Calculated properties

Q: What does DFT-r2SCAN give for AmCm<sub>3</sub>V<sub>4</sub>O<sub>16</sub> in No. 21?
A: The mean net atomic charge of Am from Bader analysis is 2.23 e, the mean net Bader charge per curium atom is 2.23 e, the mean net atomic charge of V from Bader analysis is 2.26 e and the mean net atomic charge of O from Bader analysis is -1.12 e.

Q: What does DFT-r2SCAN give for nickel iodate in No. 4?
A: The mean net atomic charge of Ni from Bader analysis is 1.40 e, the mean net atomic charge of I from Bader analysis is 2.71 e and the mean net atomic charge of O from Bader analysis is -1.14 e.

Task: estimate the r2SCAN+rVV10 result for Bi<sub>2</sub>Sc<sub>2</sub>Ba<sub>2</sub>P in No. 139.
Answer: mean net atomic charge of Ba from Bader analysis 1.20 e, mean net atomic charge of Sc from Bader analysis 1.56 e, mean net atomic charge of Bi from Bader analysis -1.76 e and mean net atomic charge of P from Bader analysis -2.00 e

Q: What does DFT-r2SCAN give for Pd<sub>7</sub>Mg<sub>4</sub>Si<sub>6</sub> in No. 229?
A: The mean net atomic charge of Mg from Bader analysis is 1.64 e, the mean net atomic charge of Pd from Bader analysis is -1.03 e and the mean net atomic charge of Si from Bader analysis is 0.10 e.

Q: What does DFT-r2SCAN give for Pt<sub>7</sub>ScY<sub>2</sub>P<sub>3</sub> in No. 119?
A: The mean net atomic charge of Y from Bader analysis is 1.88 e, the mean net atomic charge of Sc from Bader analysis is 1.75 e, the mean net atomic charge of Pt from Bader analysis is -0.70 e and the mean net atomic charge of P from Bader analysis is -0.20 e.

Q: What does DFT-r2SCAN give for Al<sub>5</sub>Pt<sub>3</sub>Ca<sub>2</sub> in No. 36?
A: The mean net atomic charge of Ca from Bader analysis is 1.35 e, the mean net atomic charge of Pt from Bader analysis is -3.40 e and the mean net atomic charge of Al from Bader analysis is 1.50 e.

Task: estimate the r2SCAN+U result for Mn<sub>6</sub>O<sub>5</sub>F<sub>7</sub> in No. 1.
Answer: mean net atomic charge of Mn from Bader analysis 1.87 e, mean net atomic charge of O from Bader analysis -1.16 e and mean net atomic charge of F from Bader analysis -0.78 e

Task: estimate the r2SCAN+rVV10 result for Mo<sub>3</sub>WTe<sub>2</sub>S<sub>6</sub> in No. 187.
Answer: mean net atomic charge of W from Bader analysis 1.48 e, mean net atomic charge of Mo from Bader analysis 1.08 e, mean net atomic charge of Te from Bader analysis -0.25 e and mean net atomic charge of S from Bader analysis -0.70 e

Task: estimate the r2SCAN+U result for RbMnCl3 in Pm-3m.
Answer: mean net atomic charge of Rb from Bader analysis 0.89 e, mean net atomic charge of Mn from Bader analysis 1.47 e and mean net atomic charge of Cl from Bader analysis -0.79 e

Task: estimate the DFT-r2SCAN result for KPO2F2 in Pnma.
Answer: mean net atomic charge of K from Bader analysis 0.91 e, mean net atomic charge of P from Bader analysis 3.87 e, mean net atomic charge of O from Bader analysis -1.55 e and mean net atomic charge of F from Bader analysis -0.85 e

Q: What does DFT-r2SCAN give for AlAg<sub>5</sub> in No. 59?
A: The mean net atomic charge of Ag from Bader analysis is -0.20 e and the mean net atomic charge of Al from Bader analysis is 1.01 e.

Task: estimate the DFT-r2SCAN result for Ba2ThF8 in I4/mmm.
Answer: mean net atomic charge of Ba from Bader analysis 1.75 e, mean net atomic charge of Th from Bader analysis 3.01 e and mean net atomic charge of F from Bader analysis -0.81 e

Task: estimate the r2SCAN+rVV10 result for C18H22N2O4 in P-1.
Answer: mean net atomic charge of C from Bader analysis 0.30 e, mean net atomic charge of H from Bader analysis 0.10 e, mean net atomic charge of O from Bader analysis -1.26 e and mean net atomic charge of N from Bader analysis -1.36 e

Q: What does DFT-r2SCAN give for GaFeRh<sub>2</sub> in No. 225?
A: The mean net atomic charge of Rh from Bader analysis is -0.66 e, the mean net atomic charge of Fe from Bader analysis is 0.75 e and the mean net atomic charge of Ga from Bader analysis is 0.56 e.

Task: estimate the DFT-r2SCAN result for Sn<sub>6</sub>Ti<sub>10</sub>Sb in No. 162.
Answer: mean net atomic charge of Ti from Bader analysis 1.06 e, mean net atomic charge of Sn from Bader analysis -1.54 e and mean net atomic charge of Sb from Bader analysis -1.38 e

Q: What does DFT-r2SCAN give for Os<sub>2</sub>ThGe<sub>2</sub> in No. 139?
A: The mean net atomic charge of Th from Bader analysis is 1.91 e, the mean net atomic charge of Os from Bader analysis is -0.89 e and the mean net atomic charge of Ge from Bader analysis is -0.06 e.

Q: What does DFT-r2SCAN give for Cm<sub>2</sub>Sn<sub>2</sub>O<sub>7</sub> in No. 227?
A: The mean net Bader charge per curium atom is 2.16 e, the mean net atomic charge of Sn from Bader analysis is 2.57 e and the mean net atomic charge of O from Bader analysis is -1.35 e.

Q: What does r2SCAN+U give for URbGeO<sub>5</sub> in No. 15?
A: The mean net atomic charge of Rb from Bader analysis is 0.86 e, the mean net atomic charge of U from Bader analysis is 2.92 e, the mean net atomic charge of Ge from Bader analysis is 2.46 e and the mean net atomic charge of O from Bader analysis is -1.25 e.

Task: estimate the DFT-r2SCAN result for Pt6AuSn in P4/mmm.
Answer: mean net atomic charge of Pt from Bader analysis -0.22 e, mean net atomic charge of Au from Bader analysis 0.03 e and mean net atomic charge of Sn from Bader analysis 1.31 e

Task: estimate the DFT-r2SCAN result for YNi4Al in F-43m.
Answer: mean net atomic charge of Y from Bader analysis 1.56 e, mean net atomic charge of Ni from Bader analysis -0.59 e and mean net atomic charge of Al from Bader analysis 0.82 e

Q: What does r2SCAN+U+rVV10 give for MnPb<sub>3</sub>Br<sub>6</sub>Cl<sub>2</sub> in No. 12?
A: The mean net atomic charge of Pb from Bader analysis is 1.26 e, the mean net atomic charge of Mn from Bader analysis is 1.36 e, the mean net atomic charge of Br from Bader analysis is -0.63 e and the mean net atomic charge of Cl from Bader analysis is -0.68 e.

Task: estimate the DFT-r2SCAN result for PtNi<sub>2</sub>Si<sub>4</sub> in No. 166.
Answer: mean net atomic charge of Ni from Bader analysis -0.84 e, mean net atomic charge of Pt from Bader analysis -1.02 e and mean net atomic charge of Si from Bader analysis 0.68 e

Q: What does DFT-r2SCAN give for Ni15PdZn4 in P4/mmm?
A: The mean net atomic charge of Ni from Bader analysis is -0.06 e, the mean net atomic charge of Pd from Bader analysis is -0.35 e and the mean net atomic charge of Zn from Bader analysis is 0.32 e.

Q: What does DFT-r2SCAN give for Zn<sub>6</sub>NbSc<sub>2</sub> in No. 191?
A: The mean net atomic charge of Sc from Bader analysis is 1.50 e, the mean net atomic charge of Nb from Bader analysis is 0.84 e and the mean net atomic charge of Zn from Bader analysis is -0.64 e.

Q: What does DFT-r2SCAN give for Ti<sub>6</sub>KS<sub>8</sub> in No. 147?
A: The mean net atomic charge of K from Bader analysis is 0.86 e, the mean net atomic charge of Ti from Bader analysis is 1.59 e and the mean net atomic charge of S from Bader analysis is -1.30 e.

Task: estimate the DFT-r2SCAN result for Al<sub>4</sub>NiY in No. 63.
Answer: mean net atomic charge of Y from Bader analysis 1.51 e, mean net atomic charge of Ni from Bader analysis -3.73 e and mean net atomic charge of Al from Bader analysis 0.55 e

Task: estimate the DFT-r2SCAN result for Ga<sub>2</sub>CuPt<sub>4</sub>Mg in No. 166.
Answer: mean net atomic charge of Mg from Bader analysis 1.64 e, mean net atomic charge of Pt from Bader analysis -0.93 e, mean net atomic charge of Cu from Bader analysis 0.38 e and mean net atomic charge of Ga from Bader analysis 0.84 e

Task: estimate the DFT-r2SCAN result for NbCr<sub>3</sub>Ag<sub>2</sub>S<sub>8</sub> in No. 1.
Answer: mean net atomic charge of Ag from Bader analysis 0.45 e, mean net atomic charge of Cr from Bader analysis 1.40 e, mean net atomic charge of Nb from Bader analysis 2.04 e and mean net atomic charge of S from Bader analysis -0.89 e

Task: estimate the DFT-r2SCAN result for Ga<sub>2</sub>Pt<sub>2</sub>YLi in No. 164.
Answer: mean net atomic charge of Li from Bader analysis 0.86 e, mean net atomic charge of Y from Bader analysis 1.84 e, mean net atomic charge of Pt from Bader analysis -1.67 e and mean net atomic charge of Ga from Bader analysis 0.31 e

Q: What does r2SCAN+rVV10 give for AuBa<sub>8</sub>N<sub>2</sub> in No. 15?
A: The mean net atomic charge of Ba from Bader analysis is 0.68 e, the mean net atomic charge of Au from Bader analysis is -1.68 e and the mean net atomic charge of N from Bader analysis is -1.86 e.

Task: estimate the r2SCAN+U result for ZnMn<sub>3</sub>O<sub>13</sub>P<sub>3</sub> in No. 11.
Answer: mean net atomic charge of Zn from Bader analysis 1.46 e, mean net atomic charge of Mn from Bader analysis 1.92 e, mean net atomic charge of P from Bader analysis 3.89 e and mean net atomic charge of O from Bader analysis -1.45 e

Q: What does DFT-r2SCAN give for Sr<sub>9</sub>H<sub>14</sub>O<sub>2</sub> in No. 147?
A: The mean net atomic charge of Sr from Bader analysis is 1.52 e, the mean net atomic charge of O from Bader analysis is -1.49 e and the mean net atomic charge of H from Bader analysis is -0.77 e.